Calculated properties

Formula  Space group  System  expt.  Theory  Remark  Result
Hf$_2$NbTa$_2$C$_5$  Imm2  -  -  DFT-PBEsol  -  density of states within about 0.4 eV of the Fermi level 0.288 states/eV per atom
RhCoAl2  P4/mmm  Zn substituting for Co, 25% Zn  -  DFT-PBE  -  lattice constant a 2.978 Å; lattice constant c 5.866 Å; mean distance from the doped site to its 8 nearest neighbours 2.615 Å; change in volume per atom 3.284 %
Y2O3  R-3c  (0001) surface, 5.1 Å film  Y2O3 (cubic, Ia-3): mean surface energy 1.66 J/m² (surface enthalpy)  PW91  doubtful: it includes the strain energy of another functional's geometry  surface energy 1.28 J/m²
Hf$_4$TeSe$_6$S  P3m1  -  -  DFT (LDA)  doubtful: it includes the strain energy of another functional's geometry  energy of mixing from Hf2Se3S and Hf2TeSe3 in the P-3m1 structure -0.171 meV/atom
GeSi$_2$N$_4$  Pm  neutral N vacancy (site 1 of 8), 28 atoms per supercell  -  DFT-PBEsol  -  net spin moment of the cell 0.989 μB; largest spin moment on one atom 0.154 μB
CdMgSSe  R3m  neutral S-on-Se antisite defect, 28 atoms per supercell  -  r2SCANh  -  calculated widest gap near the Fermi level 2.602 eV; calculated gap between filled and empty levels 2.602 eV
NaCl-type YSb  -  Sn replacing Sb, 12.5% Sn-doped  -  DFT-PBEsol  -  lattice constant a 6.119 Å; mean distance from the doped site to its 6 nearest neighbours 3.062 Å; change in volume per atom 0.054 %
Hg$_2$SeTe  R3m  (11$\bar{2}$0) face, 9.0 Å thick layer  -  HSEsol  -  ionization potential 5.58 eV
Sn2SSe3  P3m1  neutral S vacancy, 24-atom cell, from the pure elements  -  r2SCAN+rVV10  doubtful: it includes the strain energy of another functional's geometry  formation energy 1.85 eV
AuCuSnBi  P3m1  -  -  DFT-PBE  -  lattice constant a 4.439 Å; lattice constant c 5.370 Å; density 10.66 g/cm³; mean distance to the nearest neighbour 2.734 Å; shortest distance between two atoms 2.626 Å
NaLiTaNbS6  R3  -  -  DFT-PBE  -  formation energy -0.94 eV per atom
R8 Si  -  (10$\bar{1}$0) face, 3.4 Å thick hydrogen-passivated film  bulk Si (cubic, Fd-3m): band gap 1.12 eV (298 K)  DFT-HSE06  -  calculated band gap 3.57 eV
Ge$_3$Si$_4$  P1  neutral Ge-on-Si antisite defect (site 4 of 8), silicon-rich, 28 atoms/cell  -  vdW-DF-C09  doubtful: it includes the strain energy of another functional's geometry  formation energy 0.01 eV
Sr2ZrTiO6  I4/m  (100) surface, 11.4 Å film  -  DFT-PBE  -  ionization potential 6.03 eV
Ni$_2$AuSn  Fm$\bar{3}$m  (110) face, 4.4 Å thick layer  -  DFT-PBE  -  density of states within about 0.2 eV of the Fermi level 0.674 states/eV per atom
MgZnSe$_2$  P3m1  (11$\bar{2}$0) face, 4.1 Å thick layer  -  HSE06@PBE  -  calculated band gap 3.67 eV